Simulation summary

- (101) surface of α-cristobalite SiO2 with 4.9 Q³ silanols/nm², band of the bend of OH bonded to Si (the higher in wavenumber of 2 such; one mode per cell) at the reacting site before the step O-Ru(C5H5)* + H2O + H2O → O-Ru(OH)* + CpH + H2O (earlier: RuCp2 binds at O-H and loses Cp as CpH), in-plane cell area of 1.6 nm²: PBEsol (remark: such values missed their lab check in r2SCAN+rVV10) vibrational frequency in the harmonic approximation 1052 cm^-1